According to r2SCAN+rVV10, a wurtzite-phase ZnO (0001) layer between two grounded Zr-terminated ZrN (111) contacts (8 cation planes across the film, misfit taken up by straining the rock-salt ZrN, single-domain configuration) (remark: not checked against measurements; an interface reacted) has an out-of-plane strain at the film center relative to bulk with the same in-plane lattice parameters of -0.1 %. At the r2SCAN+rVV10 level, a tetragonal BaTiO₃(001) thin film (space group P4mm) with platinum (001) top and bottom electrodes shorted together (17 cation planes, terminated by TiO₂, fcc Pt lattice-matched to the film, abrupt interfaces, single-domain polarization, all outermost cations at the top interface substituted by Al, upward polarization (toward the top)) (remark: not checked against measurements) shows an out-of-plane strain at the film center relative to bulk with the same in-plane lattice parameters of -0.5 % and a mean out-of-plane polar cation–anion displacement δz in the bulk crystal of 0.14 angstrom.